formula; space group; case; method; remark; result
In4AlGaN6; Pm; -; PET-OMat-S (machine-learned potential); -; lowest optical phonon at the zone centre (negative if imaginary) 80.62 cm⁻¹
Ca2CdAl7; P4mm; -; SG4; -; density of states within about 0.2 eV of the Fermi level 0.218 states/eV per atom
manganese; R-3m; -1% biaxial strain in the (0001) plane; hybrid DFT (HSE06); without LO-TO splitting; top optical phonon 282 cm⁻¹
BaAg2As4; Fddd; -; DFT (LDA); doubtful: it includes the strain energy of another functional's geometry; energy of formation -0.24 eV per atom
Pb2MnO3; Immm; -; DFT (r2SCAN); "not the ground state; without LO-TO splitting"; top optical phonon 539 cm⁻¹
GeGa4STe6; P-3m1; -; rVV10; without LO-TO splitting; top optical phonon 172 cm⁻¹
CaHgF4; P4/mmm; 1 + 1 superlattice; DFT-PBEsol; -; birefringence (extraordinary less ordinary index) -0.019
B2 MnPd; Pm-3m; +1.2% biaxial strain in the (001) plane; DFT (r2SCAN); not the ground state; net moment 2.27 μB per atom
CaSiAs2; I-42d; -; PET-OMAD-S (machine-learned potential); doubtful: the cell is unstable against strain in DFT; "elastic constant C11 118.4 GPa; elastic constant C12 51.39 GPa; elastic constant C13 35.02 GPa; elastic constant C33 37.64 GPa; elastic constant C44 11.36 GPa"
CsCaLaI6; P312; -; vdW-DF3-opt1; doubtful: it relaxed to a cell whose proportions differ from the given one's by over 8%; volume 48.9 Å³ per atom
Ga3P2As; P3m1; -1.5% biaxial strain in the (0001) plane; r2SCAN0; -; theoretical smallest direct gap 3.255 eV
3R-tungsten disulfide; R3m; +2.25% shear strain between [11-20] and [0001]; GFN1-xTB (tight binding); doubtful: it relaxed to a cell whose proportions differ from the given one's by over 8%; "energy relative to the unstrained cell 0.382 meV/atom; shear stress 0.319 GPa"
HfSnGe2O8; C2/m; -; DFT-PBEsol; -; volume 10.9 Å³ per atom
AlGa2NO7; Cm; -; DFT (r2SCAN); -; "lowest optical phonon at the zone centre (negative if imaginary) -118.6 cm⁻¹; mean electronic relative permittivity 3.173; long-wavelength refractive index (mean over directions) 1.781"
ScCuSi; P63/mmc; +1.6% biaxial strain in the (0001) plane; DFT (r2SCAN); -; "density of states within about 0.2 eV of the Fermi level 0.396 states/eV per atom; energy relative to the unstrained cell 5.829 meV/atom; mean in-plane stress, positive in tension 3.837 GPa"
Th4N4ClF3; Cm; -; DFT (r2SCAN); -; "density 8.125 g/cm³; mean distance to the nearest neighbour 2.443 Å; lattice constant a 16.11 Å; lattice constant b 3.989 Å; lattice constant c 6.916 Å; β of the conventional cell 98.09 °"
Be4GeSn; R-3m; -; PET-OMAD-S (machine-learned potential); -; volume 14.3 Å³ per atom
HfNb2Se5Te; Cm; -; r2SCAN+rVV10; -; lowest optical phonon at the zone centre (negative if imaginary) 46.98 cm⁻¹
ScInAl2O6; P-3m1; at 12 GPa; DD-RSH-CAM; -; theoretical smallest direct gap 6.747 eV
NbV2Zn3; C2/m; -; PET-OMAD-S (machine-learned potential); -; bulk modulus 153 GPa
MoNi2Cu; P4/mmm; on the lattice of MoPt2Cu; DFT-PBEsol; doubtful; mean Fermi velocity 3.273 10⁵ m/s
Au4Pd3; I4/mmm; -; hybrid DFT (HSE06); -; volume 16.4 Å³ per atom
Zn2Pb3S3Se2; R-3m; -; hybrid DFT (HSE06); -; theoretical band gap 0.59 eV
Zr2NbTaN4; Pmm2; -; DFT-PBEsol; without LO-TO splitting; top optical phonon 668 cm⁻¹
TaRh2Cu; P4/mmm; -; DFT (LDA); -; energy of formation -0.46 eV per atom
LaAuS2; Pmma; -; DFT-PBEsol; -; energy of formation -1.32 eV per atom
ScTl2InCl6; R3; -; MACE-MPA-0 (machine-learned potential); -; lowest optical phonon at the zone centre (negative if imaginary) 32.21 cm⁻¹
CsZnCdBO3Cl2; R3; -; MS1; -; "hole mass (harmonic mean over directions) 2.409 m_e; energy of mixing from CsZn2BO3Cl2 and CsCd2BO3Cl2 in the R32 structure -0.968 meV/atom"
Sr2SSe; P4/mmm; -1.5% biaxial strain in the (110) plane; RS-DDH; -; theoretical band gap 3.54 eV
BaMoSe4; I4_1/a; -; SCAN; doubtful: it includes the strain energy of another functional's geometry; energy of formation -0.94 eV per atom
CdAl4P4Se; R3m; -; MACE-MPA-0 (machine-learned potential); -; bulk modulus 82 GPa
AuSn2In; I-4m2; on the lattice of AuAg2In; DFT (r2SCAN); -; theoretical band gap 0.00 eV